With HSE06, we obtain for the strontium lanthanum platinum germanide SrLaPt2Ge6 [#38] an energy of formation of -0.77 eV/atom.